DFT results

Ag1 C1 Sc1 Y2 (#123) by r²SCAN => permittivity at 633 nm (ε1) 3.0, permittivity at 633 nm (ε2) 11
Au1 Cu2 Ge1 Se4 (#121) by r²SCAN => permittivity at 633 nm (ε1) 3.7, permittivity at 633 nm (ε2) 6.1
Ni1 Sb4 Y2 (#115) by r2SCAN+rVV10 => permittivity at 633 nm (ε1) -3.7, permittivity at 633 nm (ε2) 9.0
Ag6 La2 Pd3 (#189) by r²SCAN => permittivity at 633 nm (ε1) -4.2, permittivity at 633 nm (ε2) 13
Al1 Mn1 Ni6 (#123) by r²SCAN => permittivity at 633 nm (ε1) -4.9, permittivity at 633 nm (ε2) 30
Au7 Sb3 (#71) by r²SCAN => permittivity at 633 nm (ε1) -26, permittivity at 633 nm (ε2) 21
Ca1 Ir4 La1 (#216) by r²SCAN => permittivity at 633 nm (ε1) -13, permittivity at 633 nm (ε2) 34
Co2 Ir1 Pt1 (#166) by r²SCAN => permittivity at 633 nm (ε1) -12, permittivity at 633 nm (ε2) 27